Calculated properties

LAK on r2SCAN geometries predicts that an O vacancy holding one H (charge 0; as H on metal; the missing O was bonded to 1 In and 2 Ga; nearest metals Ga at 1.8 Å, Ga at 2.2 Å, In at 2.4 Å, In at 3.2 Å and In at 3.7 Å) in amorphous InGaZnO4 (cooled at 3 K/ps) (remark: not checked against measurements; a learned potential made the glass; it may ionize in a larger cell; this form is never the stable one in HSE06) has a standard deviation of the whole ESR pattern from In, Ga and H hyperfine splittings of 168.6 mT, a standard deviation of the whole ESR pattern from In, Ga and H hyperfine splittings (without the nucleus that adds most) of 24.5 mT and a participation ratio of the spin (as a share of a cell of about 170 atoms) of 0.026.